Formula	Case	Functional	Remark	Result
the reaction CH3CH* → CH3C* + H* on Al-terminated Al3Ta(110)	-	RPBE//rev-vdW-DF2	not checked against measurements	reaction energy (each species adsorbed separately) 0.75 eV
the third intermediate in the aqueous cleavage of the Si-N bond of Si(NHSiH3)2F-NHSiH3 (a cluster model of silicon nitride) by F⁻	3 further explicit waters, etchant at 1 mol/L, associative path; at this point: adduct	ωB97M-V/SMD//B3LYP-D4	-	Si-N Wiberg bond order (bond to the leaving group) 0.59; intrinsic atomic orbital charge on the central Si 1.81 e; intrinsic atomic orbital charge on the leaving N -1.18 e; Si-O Wiberg bond order (new bond) 0.54
bare Cu(111)	N atom (bonded to 2 H and C, and to Cu of the surface) of intact adsorbed aniline, coverage 1.14 per nm²	RPBE ΔSCF on r2SCAN+rVV10 geometries	not checked against measurements	core-level N 1s binding-energy shift (relative to N bonded to 2 H and C in gaseous aniline, after adding the adsorbate-free surface's work function) -0.39 eV
an O vacancy with added 2 H near the interface of amorphous Al2O3 on bixbyite In2O3(001)	0.1 Å into the amorphous Al2O3 from interface 1	r2SCAN	one site in one model; a nearby site is lower; a lower state of another sort isn't counted; a lower structure may be missing; the passivant doesn't stay bonded at the defect; the defect moves or rebonds away from this site; includes a wider rearrangement of the stack; an unsure charge correction; not checked against measurements	binding energy (positive if bound) relative to 2 free H atoms (Fermi level at the VBM of bixbyite In2O3) 9.73 eV; binding energy (positive if bound) relative to 2 free H atoms (Fermi level at mid-gap of bixbyite In2O3) 8.07 eV; binding energy (positive if bound) relative to 2 free H atoms (Fermi level at the CBM of bixbyite In2O3) 6.40 eV
Mo(110), with half a layer of O in threefold hollows (2×1)	etch step *Mo + *OH + HBr(g) → *Mo-Br + H2O(g) (HBr turning OH into H2O; once the site has reacted with 1 HBr), 1.12 nm² cell	r2SCAN+rVV10	not checked against measurements	adsorption energy before reaction (negative if bound) -0.37 eV; reaction energy (from the separated reactants to the separated products) -0.68 eV; reaction energy (from the separated reactants to the separated products, at the best site found) -0.82 eV
gaseous Ta(OEt)3⁻	doublet, anion of: triethoxotantalum	ωB97X-D3(BJ)	the ion is at best metastable	shortest Ta-O distance (center to ligand) 1.922 Å; longest Ta-O distance (center to ligand) 1.985 Å; smallest O-Ta-O angle 101 degrees; largest O-Ta-O angle 155 degrees
reduced-density amorphous InGaZnO₄ (ρ = 5.24 g cm⁻³)	O atom (of a hydroxyl; neighbours Ga at 1.96 Å (which has 4 O), Zn at 2.04 Å (5 O), In at 2.52 Å (6 O); H at 0.984 Å; 0.98 Å from the defect) at interstitial H (charge +1; as a hydroxyl; nearest metals Ga at 2.4 Å, Zn at 2.5 Å, In at 2.9 Å, Zn at 2.9 Å and Zn at 3.0 Å)	r2SCAN ΔSCF	a learned potential made the glass; includes a lasting rearrangement of the glass; without the cell's charged background, about 0.2 eV higher per unit of positive charge	core-level O 1s binding-energy shift (relative to its element's mean in the defect-free film) 1.78 eV
an isolated pair of neutral Cl and Fe atoms	lowest electronic state found, head-on collision, by centre-of-mass energy	scalar-relativistic r2SCAN	not checked against measurements	distance of closest approach (at 1 eV) 1.553 Å; distance of closest approach (at 3 eV) 1.490 Å; distance of closest approach (at 10 eV) 1.348 Å; distance of closest approach (at 30 eV) 1.149 Å; distance of closest approach (at 100 eV) 0.890 Å; distance of closest approach (at 300 eV) 0.690 Å
clean Ru(0001)	reaction Ru(chd)(CO)3 → Ru(chd)(CO)2* + CO* (Ru(chd)(CO)3 = tricarbonyl(1,3-cyclohexadiene)ruthenium) at a full inhibitor layer of aniline (bound by aniline → C6H6N* + ½ H2; 1.9 per nm²), lateral cell area: 1.57 nm²	rev-vdW-DF2//r2SCAN+rVV10	not checked against measurements	reaction energy (from the separated reactants to the adsorbed products) -3.92 eV
gas-phase EI fragmentation pathway CHF₃ + e⁻ → CF₃ + H⁺ + 2e⁻	-	CCSD(T)//ωB97X-D3(BJ)	-	thermochemical threshold energy at 0 K 18.14 eV
the reaction Ir(C2H4)Cl2* → IrCl2* + C2H4* on Ir(111)	-	harmonic transition-state theory on RPBE//rev-vdW-DF2	-	log10 of the forward rate constant in s⁻¹ (200 °C) 8.1; log10 of the forward rate constant in s⁻¹ (300 °C) 8.8; log10 of the forward rate constant in s⁻¹ (400 °C) 9.4
monolayer SnSe2 on a polar monolayer of CuInP2Se6	√3×√3 on 1×1 cells, rotated by 30°, the polar layer strained to fit, the polar layer's dipole away from SnSe2, which lies on its side without the Cu	HSE06-D3(BJ) on r2SCAN+rVV10 geometries	not checked against measurements	electrostatic potential step (vacuum above minus below) -0.423 V
Cu(111)/WSi₂(110) heterointerface (fcc Cu, C11b WSi₂)	bottom-to-top order, commensurate at 3:1 surface unit cells, ≤1.9% strain, close-packed directions aligned	r2SCAN	an idealized interface	interlayer spacing (between the lower Cu and the upper WSi2) 2.14 Å; shortest Cu-Si distance (between the lower Cu and the upper WSi2) 2.54 Å; shortest Cu-W distance (between the lower Cu and the upper WSi2) 2.69 Å
Zn-Si co-doped wurtzite AlN with 8.33% Zn and 8.33% Si on the cation sites	(0001) film, in-plane biaxial strain -3%, a single quasi-random Al₄₀Zn₄Si₄N₄₈ configuration	HSE06 on r2SCAN+rVV10 geometries	this method missed its lab check	calculated band gap (counting any defect levels) 4.87 eV
gas-phase dissociative ionization e⁻ + PMe2(NEt2) → PMe2⁺ + NEt2 + 2 e⁻	-	ωB97M-V//ωB97X-D3(BJ)	not checked against measurements	thermochemical threshold energy at 0 K 10.72 eV
α-aluminum(III) oxide	Sb_Al, charge -1, spin 1/2, about C3 symmetry, nucleus: Sb with 3 O at 2.08 Å, part of the defect and with the most spin	r2SCAN on HSE06 geometries	-	quadrupole coupling eQVzz/h of ¹²¹Sb 981 MHz; net spin on the atom (in its Voronoi cell) 0.536 electrons